DFT results

With hybrid DFT (HSE06), we obtain for BaMn2N2 (I4/mmm) a largest atomic moment of 3.69 μB and a magnetisation of 0.00 T. Calculations on Mn3Pd (R-3m) with DFT (r2SCAN) yield a largest atomic moment of 4.06 μB, a magnetisation of 0.72 T, a size of the spin polarisation at Fermi level of 24 % and a lead of parallel spins over the best other order of -188 meV per magnetic atom. With r²SCAN+rVV10, we obtain for Bi2GaGe (P3) (remark: the magnetic order is undecided) a largest atomic moment of 0.15 μB, a magnetisation of 0.00 T and a size of the spin polarisation at Fermi level of 6 %. With DFT (r2SCAN), we obtain for GaMnRh (P3m1) a largest atomic moment of 3.80 μB, a magnetisation of 0.00 T, a size of the spin polarisation at Fermi level of 0.00 % and a lead of parallel spins over the best other order of -167 meV per magnetic atom. Calculations on Ca2Y3Co5C5 (P42) with DFT (r2SCAN) yield a largest atomic moment of 1.50 μB, a magnetisation of 0.00 T, a size of the spin polarisation at Fermi level of 0.00 % and a lead of parallel spins over the best other order of -55 meV per magnetic atom. With r²SCAN+U, we obtain for Ag3NbNiO5 (P4mm) a largest atomic moment of 1.62 μB, a magnetisation of 0.00 T, a size of the spin polarisation at Fermi level of 0.00 % and a lead of parallel spins over the best other order of -6 meV per magnetic atom. With r²SCAN+rVV10, we obtain for Te3YZr2 (P-6m2) (remark: the magnetic order is undecided) a largest atomic moment of 0.30 μB, a magnetisation of 0.07 T, a size of the spin polarisation at Fermi level of 46 % and a lead of parallel spins over the best other order of 0.0 meV per magnetic atom. Calculations on barium monoferrite (BaFe2S4) (I4/m) with DFT (r2SCAN) yield a largest atomic moment of 3.16 μB and a magnetisation of 0.00 T. Calculations on Gd2O5Zn2 (Pna21) with DFT (r2SCAN) yield a largest atomic moment of 6.84 μB, a magnetisation of 0.00 T and a lead of parallel spins over the best other order of -3 meV per magnetic atom. With DFT (r2SCAN), we obtain for Ba3CS (C2) (remark: the magnetic order is undecided) a largest atomic moment of 0.08 μB, a magnetisation of 0.02 T and a size of the spin polarisation at Fermi level of 11 %. Calculations on CoRu3 (P-3m1) with DFT (r2SCAN) (remark: the magnetic order is undecided) yield a largest atomic moment of 2.00 μB, a magnetisation of 0.41 T, a size of the spin polarisation at Fermi level of 23 % and a lead of parallel spins over the best other order of 0.0 meV per magnetic atom. Calculations on Be3Fe (P3m1) with DFT (r2SCAN) yield a largest atomic moment of 2.39 μB, a magnetisation of 0.00 T, a size of the spin polarisation at Fermi level of 0.00 % and a lead of parallel spins over the best other order of -12 meV per magnetic atom. Calculations on Y2CuHfO6 (Pmc21) with DFT (r2SCAN) (remark: the magnetic order is undecided) yield a largest atomic moment of 0.65 μB, a magnetisation of 0.09 T and a lead of parallel spins over the best other order of -1 meV per magnetic atom. With DFT (r2SCAN), we obtain for CFeY (Pnma) (remark: the magnetic order is undecided) a largest atomic moment of 1.20 μB, a magnetisation of 0.00 T, a size of the spin polarisation at Fermi level of 0.00 % and a lead of parallel spins over the best other order of -2.3 meV per magnetic atom. Calculations on HfK5NO3 (P4/nmm) with DFT (r2SCAN) yield a largest atomic moment of 0.89 μB, a magnetisation of 0.00 T and a lead of parallel spins over the best other order of -67 meV per magnetic atom. Calculations on MnPd8 (P-1) with DFT (r2SCAN) yield a largest atomic moment of 4.20 μB, a magnetisation of 0.59 T, a size of the spin polarisation at Fermi level of 57 % and a lead of parallel spins over the best other order of 24 meV per magnetic atom. Calculations on Br3HMn4Te2 (P2221) with r²SCAN+rVV10 yield a largest atomic moment of 4.31 μB, a magnetisation of 0.00 T and a lead of parallel spins over the best other order of -202 meV per magnetic atom. With DFT (r2SCAN), we obtain for GaIr4Mn7 (I-4m2) a largest atomic moment of 3.81 μB, a magnetisation of 0.28 T, a size of the spin polarisation at Fermi level of 19 % and a lead of parallel spins over the best other order of -394 meV per magnetic atom. With DFT (r2SCAN), we obtain for W7Ge (Im-3m) (remark: the magnetic order is undecided) a largest atomic moment of 0.13 μB, a magnetisation of 0.06 T, a size of the spin polarisation at Fermi level of 1 % and a lead of parallel spins over the best other order of 2 meV per magnetic atom. With r²SCAN+U, we obtain for GaInO6V2 (C2/m) (remark: the magnetic order is undecided) a largest atomic moment of 1.50 μB, a magnetisation of 0.10 T and a lead of parallel spins over the best other order of -36 meV per magnetic atom. Calculations on O5W2 (C2/c) with r²SCAN+U yield a largest atomic moment of 0.36 μB, a magnetisation of 0.00 T and a lead of parallel spins over the best other order of -11 meV per magnetic atom. Calculations on C2Fe2V3 (I4/mmm) with DFT (r2SCAN) yield a largest atomic moment of 2.05 μB, a magnetisation of 0.48 T and a size of the spin polarisation at Fermi level of 82 %. With DFT (r2SCAN), we obtain for CaHf2MnSe6 (C2/m) a largest atomic moment of 4.41 μB, a magnetisation of 0.00 T and a lead of parallel spins over the best other order of -2 meV per magnetic atom. Calculations on BCr2InS6 (Pnma) with r²SCAN+rVV10 (remark: the magnetic order is undecided) yield a largest atomic moment of 2.67 μB, a magnetisation of 0.39 T and a lead of parallel spins over the best other order of 1 meV per magnetic atom.